FeScGe [P-62m] by DFT-LDA => DOS within ~0.2 eV of EF 0.704 states/eV per atom
Ni2PdPt [P4mm] by DFT-LDA => DOS within ~0.2 eV of EF 1.604 states/eV per atom, ⟨vF⟩ 2.438 10⁵ m/s, spin polarization near the Fermi level -56.52 %, largest single-site spin moment (m_max) 0.779 Bohr magnetons
AlCuTi2 [P4/mmm], -1% biaxial strain in the (001) plane by DFT (PBE) => DOS within ~0.2 eV of EF 1.010 states/eV per atom
Hf2GeSn [P3m1], on the lattice of Pb2GeSn by WC => DOS within ~0.2 eV of EF 1.602 states/eV per atom, ⟨vF⟩ 2.291 10⁵ m/s
CuGaTe2 (copper gallium telluride) [R3m], on the lattice of CuAlTe2 by DFT (PBE) => DOS within ~0.2 eV of EF 0.201 states/eV per atom, ⟨vF⟩ 3.551 10⁵ m/s
VPtS4 [P2/m] by LAK => DOS within ~0.2 eV of EF 0.364 states/eV per atom, spin polarization near the Fermi level 71.80 %, largest single-site spin moment (m_max) 1.283 Bohr magnetons
LiBe2SiGe [P4/nmm], -1.5% biaxial strain in the (001) plane, other dimensions held by DFT (PBEsol) (remark: doubtful) => DOS within ~0.2 eV of EF 0.198 states/eV per atom
VN (vanadium nitride) [P-62m] by revPBE => DOS within ~0.2 eV of EF 0.273 states/eV per atom